Q: What does r2SCAN give for Ca3SrSb4 (space group P-62m)?
A: The density is 4.25 g/cm³, the energy above competing phases is 2 meV/atom, the cohesive energy is 3.38 eV/atom and the states at Fermi level is 0.14 per eV per atom.

Q: What does LDA give for NiSc3C4 (space group Immm)?
A: The density is 4.75 g/cm³, the energy above competing phases is -49 meV/atom and the states at Fermi level is 0.26 per eV per atom.

Q: What does r2SCAN give for Sn2LaSrSiP3S12 (space group P1)?
A: The density is 3.39 g/cm³, the energy above competing phases is 17 meV/atom and the cohesive energy is 4.08 eV/atom.

Task: estimate the r2SCAN result for Al2Fe2SiTe2 (space group R-3m).
Answer: density 5.18 g/cm³, energy above competing phases 123 meV/atom, cohesive energy 3.96 eV/atom and states at Fermi level 0.22 per eV per atom

Q: What does r2SCAN give for MgNaCl3 (space group Pnma)?
A: The density is 2.38 g/cm³, the energy above competing phases is 19 meV/atom and the cohesive energy is 3.46 eV/atom.

Q: What does r2SCAN+rVV10 give for Ba2Sn4Te5S (space group P-3m1)?
A: The density is 5.82 g/cm³, the energy above competing phases is 36 meV/atom and the cohesive energy is 3.74 eV/atom.

Task: estimate the r2SCAN result for Co9Fe3Si4 (space group Cmmm).
Answer: density 7.77 g/cm³, energy above competing phases -3 meV/atom, cohesive energy 5.08 eV/atom and states at Fermi level 0.17 per eV per atom

Task: estimate the r2SCAN result for gallium nitride (space group Pm-3n).
Answer: density 4.99 g/cm³, energy above competing phases 172 meV/atom and cohesive energy 4.30 eV/atom
In experiments on GaN (wurtzite, P63mc), the density is 6.15 g/cm³ and the cohesive energy is 4.53 eV per atom.